With LAK on r2SCAN geometries, we obtain for a Ga atom (bonded to 4 O; 3.08 Å from the defect) at interstitial H (charge -1; as a hydroxyl; nearest metals Zn at 2.5 Å, Ga at 2.8 Å, In at 2.9 Å, Zn at 3.0 Å and Ga at 3.1 Å) in InGaZnO4 quenched into the amorphous state at 270 K ps⁻¹ (remark: such values missed their lab check; a learned potential made the glass; metals trap two of the electrons, and in HSE06 such forms are almost never as stable as charge +1; includes a lasting rearrangement of the glass) a quadrupole coupling C_Q of ⁷¹Ga of 16.6 MHz.
Calculations on a Ga atom (with a share of the trapped electrons; neighbours O at 1.87 and 1.91 Å; H at 1.66 Å; nearest metal Ga at 2.41 Å; 1.66 Å from the defect) at an O vacancy holding one H (charge -1; as H on metal; the missing O was bonded to 4 Ga; nearest metals Ga at 1.9 Å, Ga at 2.1 Å, Ga at 2.2 Å, Ga at 2.3 Å and Ga at 3.2 Å) in amorphous Ga2O3 (a-Ga2O3) with HSE06 on r2SCAN geometries (remark: such values missed their lab check; a learned potential made the glass; metals trap two of the electrons, and in HSE06 such forms are almost never as stable as charge +1) yield a quadrupole coupling C_Q of ⁷¹Ga of -21.7 MHz and a field-gradient asymmetry η of 0.84.